r²SCAN run on β-GaLiO2, (110) facet, LiO termination above Li finished: surface formation energy = 1.7 J/m^2
r²SCAN run on NASICON Ti2P3O12, (01-12) facet, O termination above PO2 finished: surface formation energy = 0.4 J/m^2